DFT results

BCo3Sc (space group Pm-3m, #221) by r²SCAN -> optical reflectivity R at 450 nm 50 %, optical reflectivity R at 550 nm 53 %, optical reflectivity R at 633 nm 55 %, optical reflectivity R at 650 nm 56 %
PdSn2Y (space group P4/nmm, #129) by r²SCAN -> optical reflectivity R at 450 nm 46 %, optical reflectivity R at 550 nm 69 %, optical reflectivity R at 633 nm 75 %, optical reflectivity R at 650 nm 76 %
Mn2Co2IrPtGa2 (space group P-4m2) by r²SCAN -> optical reflectivity R at 450 nm 48 %, optical reflectivity R at 550 nm 47 %, optical reflectivity R at 633 nm 43 %, optical reflectivity R at 650 nm 42 %
Ag8In3Sr3 (space group Immm, #71) by r²SCAN -> optical reflectivity R at 450 nm 69 %, optical reflectivity R at 550 nm 74 %, optical reflectivity R at 633 nm 73 %, optical reflectivity R at 650 nm 74 %
orthorhombic Er5Si4 by r²SCAN -> optical reflectivity R at 450 nm 43 %, optical reflectivity R at 550 nm 49 %, optical reflectivity R at 633 nm 48 %, optical reflectivity R at 650 nm 48 %
DyOs2Si2 (space group I4/mmm, #139) by r²SCAN -> optical reflectivity R at 450 nm 37 %, optical reflectivity R at 550 nm 37 %, optical reflectivity R at 633 nm 40 %, optical reflectivity R at 650 nm 44 %
SSi3Te3Y8 (space group R-3m, #166) by r2SCAN+rVV10 -> optical reflectivity R at 450 nm 36 %, optical reflectivity R at 550 nm 34 %, optical reflectivity R at 633 nm 41 %, optical reflectivity R at 650 nm 41 %
Lu2Rh2O7 (space group Fd-3m) by r²SCAN -> optical reflectivity R at 450 nm 25 %, optical reflectivity R at 550 nm 20 %, optical reflectivity R at 633 nm 18 %, optical reflectivity R at 650 nm 17 %
CaYbAsCl (space group R3m) by r2SCAN+rVV10 -> optical reflectivity R at 450 nm 24 %, optical reflectivity R at 550 nm 23 %, optical reflectivity R at 633 nm 20 %, optical reflectivity R at 650 nm 19 %
BiPt5Si (space group P4/mmm, #123) by r²SCAN -> optical reflectivity R at 450 nm 63 %, optical reflectivity R at 550 nm 63 %, optical reflectivity R at 633 nm 61 %, optical reflectivity R at 650 nm 61 %
Sc6O5N (space group C2/m) by r²SCAN -> optical reflectivity R at 450 nm 75 %, optical reflectivity R at 550 nm 85 %, optical reflectivity R at 633 nm 89 %, optical reflectivity R at 650 nm 89 %
In2Pt2RhSnY3 (space group Amm2, #38) by r²SCAN -> optical reflectivity R at 450 nm 49 %, optical reflectivity R at 550 nm 48 %, optical reflectivity R at 633 nm 47 %, optical reflectivity R at 650 nm 46 %
Li2Sr3 (space group P42/mnm, #136) by r²SCAN -> optical reflectivity R at 450 nm 73 %, optical reflectivity R at 550 nm 81 %, optical reflectivity R at 633 nm 83 %, optical reflectivity R at 650 nm 84 %
Au6Pd2Ta (space group C2/m, #12) by r²SCAN -> optical reflectivity R at 450 nm 65 %, optical reflectivity R at 550 nm 59 %, optical reflectivity R at 633 nm 54 %, optical reflectivity R at 650 nm 55 %
HfZrTiZn (space group P4mm) by r²SCAN -> optical reflectivity R at 450 nm 45 %, optical reflectivity R at 550 nm 55 %, optical reflectivity R at 633 nm 63 %, optical reflectivity R at 650 nm 65 %
SrCuZn6 (space group P4/mmm) by r²SCAN -> optical reflectivity R at 450 nm 79 %, optical reflectivity R at 550 nm 78 %, optical reflectivity R at 633 nm 83 %, optical reflectivity R at 650 nm 83 %